Calculated properties

Q: What does ωB97X-D3(BJ) give for the reactant complex of the gas-phase protolysis MoOCl4 + HN(CH3)2 → MoO(N(CH3)2)Cl3 + HCl (S = 0)?
A: The Mo-Cl distance (bond that the reaction breaks) is 2.31 Å, the Mo-Cl Mayer bond order (bond that the reaction breaks) is 1.04, the H-N distance (bond that the reaction breaks) is 1.02 Å, the H-N Mayer bond order (bond that the reaction breaks) is 0.94, the Mo-N distance (bond that the reaction forms) is 2.48 Å and the Mo-N Mayer bond order (bond that the reaction forms) is 0.32.

Q: What does ωB97X-D3(BJ) give for the product adduct in the gas-phase ligand-exchange reaction of MoCl5 with SiH(CH3)3 to give MoHCl4 and SiCl(CH3)3 (spin-1/2 state)?
A: The Mo-Cl distance (bond that the reaction breaks) is 2.72 Å, the Mo-Cl Mayer bond order (bond that the reaction breaks) is 0.39, the Si-H distance (bond that the reaction breaks) is 2.83 Å, the Si-H Mayer bond order (bond that the reaction breaks) is 0.00, the Mo-H distance (bond that the reaction forms) is 1.64 Å and the Mo-H Mayer bond order (bond that the reaction forms) is 0.90.